PBE+D3(BJ) run on TiPt3S6Se2 (P3m1), biaxially strained by +2.4% in the (0001) plane, cell otherwise fixed finished: mean distance to the nearest neighbour = 2.450 Å, shortest distance from Se to its first shell of neighbours = 2.490 Å, longest distance from Se to its first shell of neighbours = 2.496 Å
PET-OMat-S+D3(BJ) (machine-learned potential) run on LiAlI4 (lithium aluminum iodide) (P-4m2) (remark: doubtful: the cell is unstable against strain in DFT) finished: elastic constant C11 = 21.13 GPa, elastic constant C12 = 34.29 GPa, elastic constant C13 = 22.85 GPa, elastic constant C33 = 20.89 GPa, elastic constant C44 = 4.86 GPa
PET-OMat-S (machine-learned potential) run on Ti3V3Tl2C2 (P-4m2) finished: elastic constant C44 = 47.27 GPa, Poisson's ratio (Hill average) = 0.340, longitudinal speed of sound in a polycrystal = 5.158 km/s, transverse speed of sound in a polycrystal = 2.538 km/s, elastic Debye temperature = 347.9 K
GGA-PBEsol run on silver aluminum manganese oxide AgAlMn2O6 (P4/mmm) finished: computed band gap = 0.0 eV